{"formula": "Cu₅In(101̄0) surface", "sg": "P6̄2m, no. 189", "case": "thickness t = 4.0 Å", "xc": "SG4", "density of states within about 0.2 eV of the Fermi level [states/eV per atom]": 0.364}
{"formula": "Hf4PtSe6Te4", "sg": "P3m1", "xc": "rVV10", "density of states within about 0.4 eV of the Fermi level [states/eV per atom]": 0.240, "shear modulus (Hill average) [GPa]": 20.20, "Young's modulus (Hill average) [GPa]": 50.40, "elastic constant C11 [GPa]": 95.95, "elastic constant C12 [GPa]": 23.09, "elastic constant C13 [GPa]": 15.45}
{"formula": "Mg₂Cd₂STe₃(010) surface", "sg": "Cm, no. 8", "case": "thickness t = 4.4 Å", "xc": "hybrid DFT (HSE06)", "theoretical smallest direct gap [eV]": 3.308}
{"formula": "PdS (palladium monosulfide)", "sg": "P4₂/mmc, no. 131", "xc": "r2SCAN+rVV10", "theoretical band gap [eV]": 0.0, "experiment": "PdS (P42/m): band gap 1.6 eV"}